DFT results

An O atom (bonded to 2 In and 1 Zn; 2.59 Å from the defect) at interstitial H (charge -1; as H on metal; nearest metals Zn at 1.6 Å, In at 2.0 Å, Zn at 2.5 Å, Zn at 2.5 Å and Ga at 3.0 Å) in glassy InGaZnO<sub>4</sub> was studied in LAK on r²SCAN geometries (remark: such values missed their lab check; a learned potential made the glass; usually not the lowest form at this charge), where its ¹⁷O QCC (C_Q) equals 4.17 MHz.